{"compound": "single Au adatom on bare Ti-terminated TiN(111)", "method": "transition-state theory on rev-vdW-DF2", "remark": "the same calculation in r2SCAN+rVV10 missed its lab check on barriers; the program warned about an electronic state", "jump rate per path along the easiest diffusion direction at 25 °C [s⁻¹]": 4.3e+09, "jump rate per path along the easiest diffusion direction at 100 °C [s⁻¹]": 1.3e+10, "jump rate per path along the easiest diffusion direction at 250 °C [s⁻¹]": 4.5e+10}
{"compound": "Al(N(CH3)2)Br2/Al3Sc(111) (Al/Sc-terminated)", "method": "detailed balance with unit sticking on RPBE//rev-vdW-DF2", "remark": "the same calculation in rev-vdW-DF2 missed its lab check on binding energies", "base-10 logarithm of the desorption rate constant in s⁻¹ at 200 °C": 10.7, "base-10 logarithm of the desorption rate constant in s⁻¹ at 300 °C": 12.0, "base-10 logarithm of the desorption rate constant in s⁻¹ at 400 °C": 12.9}
{"compound": "gaseous GeCl2(thf)", "system": "name: dichloro(tetrahydrofuran)germanium", "method": "ωB97M-V//ωB97X-D3(BJ)", "Cl 3p component of the MO emptied upon vertical ionization [%]": 45, "Ge 4s component of the MO emptied upon vertical ionization [%]": 27, "Ge 4p component of the MO emptied upon vertical ionization [%]": 22, "hole-orbital RMS radius (vertical ionisation) [Å]": 2.0}
{"compound": "interstitial H atom near the interface of a Si4O5N2 layer on Si(001)", "system": "0.5 Å into the Si from interface 2, bonded to 1 N at charge +1, bonded to 1 Si at charge -1", "method": "HSE06 hybrid DFT", "remark": "one site in one model; one charge is only metastable; its depth differs with its charge; this method missed its lab check; includes rebonding", "ε_vert(0→+1) − E_V(Si) [eV]": 0.34, "lattice relaxation energy following the vertical 0 → +1 transition [eV]": 1.17, "ΔQ = (Σ m_i ΔR_i²)^½ between charge states +1 and 0 [amu^½ Å]": 6.6}